First-principles data

* amorphous InGaZnO₄ with a low mass density of 5.24 g cm⁻³, O atom (bonded to 1 In, 2 Ga and 1 Zn; to 2 Ga and 1 Zn without the defect; 2.77 Å from the defect) at an O vacancy (charge +2; the missing O was bonded to 2 In and 1 Zn; nearest metals In at 2.0 Å, In at 2.1 Å, Zn at 2.3 Å, Ga at 3.1 Å and Zn at 3.2 Å): DFT-r2SCAN (remark: such values missed their lab check; a learned potential made the glass; includes a lasting rearrangement of the glass; the sign means little, as η is near 1) ¹⁷O quadrupole coupling constant (C_Q) -2.32 MHz, EFG asymmetry parameter η 0.92